DFT results

| Formula | Space group | System | Method | Remark | ⟨d(P–Zn)⟩ over 4 Zn neighbors of the defect P [Å] |
|---|---|---|---|---|---|
| zinc blende SZn | F-43m | P dopant on a S site (P(S)), charge 0, D2d but nearly Td symmetry | RPBE at r²SCAN's lattice | the cell may be too small; may depend on the cell's size and k-points | 2.309 |